C2H8Cl2CoN4S2 (Cc) was studied in r2SCAN+rVV10, where its average volume per atom equals 12.6 Å^3/atom.
barium europium tantalum oxide (Ba3EuTa2O9) (P-3m1) was studied in r2SCAN meta-GGA, where its average volume per atom equals 15.3 Å^3/atom.
Within r2SCAN meta-GGA, the Ba-Mg-Ir-Ga compound Ba2MgIr2Ga (Ibam) is found to have an average volume per atom of 25.3 Å^3/atom.
the Y-Pt-Ga-Al compound YPt2GaAl (I-4m2) was studied in r2SCAN meta-GGA, where its average volume per atom equals 18.5 Å^3/atom.